According to RPBE//rev-vdW-DF2, the elementary step *HCHO → *CH2 + *O on Rh(111) in the presence of 1.9 adsorbed MeCp per nm² (lateral cell area: 1.57 nm²) has an Ea from the adsorbed reactant of 1.09 eV and a reverse reaction barrier with respect to separately adsorbed products of 1.32 eV. According to RPBE//rev-vdW-DF2, CH3OH* → CH2OH* + H* on Ru(0001) precovered with 0.6 cymene nm⁻² (1.59 nm² cell, cymene: p-cymene) has an Ea from the adsorbed reactant of 0.87 eV and a reverse reaction barrier with respect to separately adsorbed products of 0.77 eV.